First-principles data

When the reaction SiH4(g) + Cl* → H* + SiH3Cl(g) (exchange with a surface group; the two bonds swap partners) at a surface Si atom on biaxially strained Cl-covered Si(001)-(2×1), ε = −1.5% (2.29 nm² supercell) is calculated with HSE06-D3(BJ)//r²SCAN+rVV10 (remark: not checked against measurements), the adsorption energy before reaction (negative if bound) is -0.18 eV, the reaction energy (from the separated reactants to the separated products) is 0.02 eV and the reaction energy (from the separated reactants to the adsorbed products, before desorption) is 0.11 eV.
When the etch step (*O)SiF3 + HF(g) → *OH + SiF4(g) (HF breaking the last Si-O back bond; once the site has reacted with 1 HF) on α-quartz SiO2(0001) with 9.7 F per nm² (1.44 nm² cell) is calculated with rev-vdW-DF2//r²SCAN+rVV10 (remark: not checked against measurements), the adsorption energy before reaction (negative if bound) is -0.24 eV, the reaction energy (from the separated reactants to the separated products) is -0.19 eV, the reaction energy (from the separated reactants to the adsorbed products, before desorption) is -0.53 eV and the desorption energy of the gaseous product is 0.34 eV.
When the reaction NH3(g) → NH2* + H* (dissociative adsorption) at the two atoms of one dimer (bare Ge and bare Ge) on otherwise H-passivated Si(001)-2×1 surface (2.36 nm² supercell) is calculated with HSE06-D3(BJ)//r²SCAN+rVV10 (remark: not checked against measurements), the adsorption energy before reaction (negative if bound) is -1.16 eV and the reaction energy (from the separated reactants to the product) is -1.19 eV.